compound; symmetry; functional; remark; top optical phonon [cm-1]
GaAlV2O8; Cm; DFT (r2SCAN); without LO-TO splitting; 974
α-boron suboxide; -; DFT (r2SCAN); without LO-TO splitting; 1152